When GeSiS3O (space group P1, #1) is calculated with r²SCAN, the heat of formation is -0.99 eV atom⁻¹.